AuIn2 in contact with AlN (0001) / r²SCAN with HSE06 band edges (remark: this method failed its lab check) / n-type Schottky barrier: 2.14 eV / p-type Schottky barrier: 3.47 eV
Pm-3m Pd3Sn (111)/Pnma LaGaO3 (110) / r²SCAN+rVV10 with HSE06 band edges (remark: this method failed a lab check: a barrier's change between two metals on one substrate) / n-type Schottky barrier: 2.77 eV / p-type Schottky barrier: 2.73 eV
Im-3m Cr (110)/Ia-3 In2O3 (110) / r²SCAN+rVV10 with HSE06 band edges (remark: this method failed a lab check: a barrier's change between two metals on one substrate) / n-type Schottky barrier: -0.41 eV / p-type Schottky barrier: 3.01 eV
Ru (0001)/HfSe2 monolayer contact / r²SCAN+rVV10 with HSE06 band edges (remark: this method failed a lab check: a barrier's change between two contacts, against spectra) / n-type Schottky barrier: 0.266 eV / p-type Schottky barrier: 0.87 eV
HfCo2 on AlGaN2(0001) / r²SCAN with HSE06 band edges (remark: this method failed its lab check) / n-type Schottky barrier: 0.35 eV / p-type Schottky barrier: 3.83 eV
ReSi on Si(111), with segregated Er / r²SCAN with HSE06 band edges (remark: this method failed its lab check; 4f levels left out) / n-type Schottky barrier: 0.26 eV / p-type Schottky barrier: 0.86 eV
Au(001) on NaCl(001) (rock salt structure) / r²SCAN+rVV10 with HSE06 band edges / n-type Schottky barrier: 3.43 eV
ZrSi2 in contact with GaSb (110) / r²SCAN with HSE06 band edges (remark: this method failed a lab check: a barrier's change between two contacts on one III–V crystal; this method failed a lab check: a barrier's change between two nitrides or other such compounds on Si or Ge) / n-type Schottky barrier: 0.34 eV / p-type Schottky barrier: 0.20 eV
Fe5Si3 in contact with Ge (111) / r²SCAN with HSE06 band edges / n-type Schottky barrier: 0.72 eV / p-type Schottky barrier: -0.07 eV
Cmcm CaAg(010) on F-43m SiC(110) / r²SCAN+rVV10 with HSE06 band edges (remark: this method failed a lab check: a barrier's change between two metals on one substrate) / n-type Schottky barrier: 0.82 eV / p-type Schottky barrier: 1.41 eV
Pd on CdS(000-1) / r²SCAN with HSE06 band edges (remark: this method failed a lab check: a barrier's change between two contacts on one III–V crystal; this method failed a lab check: a barrier's change between two nitrides or other such compounds on Si or Ge) / n-type Schottky barrier: 0.35 eV / p-type Schottky barrier: 1.81 eV; vs lab value: Pd on CdS: Schottky barrier for electrons = 0.59 eV (300 K, n-type, chemically prepared surface, capacitance-voltage)
P63/mmc Pr (0001)/Fdd2 Ba3P4 (010) / r²SCAN+rVV10 with HSE06 band edges (remark: this method failed a lab check: a barrier's change between two metals on one substrate; 4f levels left out) / n-type Schottky barrier: 0.21 eV / p-type Schottky barrier: 0.86 eV